α-quartz GeO2, Ti incorporated on the Ge sublattice (Ti_Ge), charge +1, spin 1/2, about C1 symmetry, nucleus: Ge with 4 O at 1.73 to 1.75 Å, 3.64 Å from the atom with the most spin / DD-PBE0 on HSE06 geometries (remark: a lower, rearranged state exists; the isotropic part lacks core polarization) / ⁷³Ge Fermi contact hyperfine interaction: 0.84 MHz / ⁷³Ge axial hyperfine parameter b (defined by A∥ = a + 2b): -0.05 MHz
Ge, Fe at a substitutional site (Fe_Ge), at the measured lattice, charge -2, spin 2, about D2d symmetry, nucleus: Ge with 4 Ge at 2.43 to 2.46 Å, 4.01 Å from the atom with the most spin, mean of 4 alike / PBEsol on HSE06 geometries (remark: another electronic state than HSE06's; the isotropic part lacks core polarization) / ⁷³Ge Fermi contact hyperfine interaction: -5.30 MHz / ⁷³Ge axial hyperfine parameter b (defined by A∥ = a + 2b): -0.33 MHz